| Compound | Space group | Case | Theory | Remark | γ_surf [J/m²] |
|---|---|---|---|---|---|
| GaZr2N(10-10) | P63/mmc | - | r²SCAN | - | 1.6 |
| Pt4Ta(231) | I4/m | - | r²SCAN | - | 2.0 |
| RuLa3(031) | Pnma | - | r²SCAN | perhaps lowered by a distortion | 0.7 |
| Co4Fe(310) | I4/m | - | r²SCAN | - | 2.5 |
| SnGe3 | P-4m2 | (103) surface | r²SCAN | - | 0.9 |
| YZn3P3 | P63/mmc | (20-21) surface | r²SCAN | may be polar | 0.8 |
| SnCu2CaSe4(100) | I-4 | - | r²SCAN | - | 0.5 |
| InAlO3 | P63/mmc | (10-10) surface | r²SCAN+rVV10 | - | 1.4 |
| VTi2O5(11-2) | C2/c | - | r²SCAN | - | 1.4 |
| CdMgHo(20-21) | P-62m | - | r²SCAN | - | 1.1 |
| tetragonal zircon VBiO4(100) | I41/amd | - | r²SCAN | - | 0.4 |
| HgAuPd2(331) | Fm-3m | - | r²SCAN | - | 1.2 |